DFT results

DFT (PBEsol) predicts that ZrTa₃Si₄ (Pmm2, no. 25) has an average volume per atom of 16.1 Å3/atom. DFT (PBEsol) predicts that Mg₂Cd₄Se₃Te₃ (P3m1, no. 156) has an average volume per atom of 30.4 Å3/atom.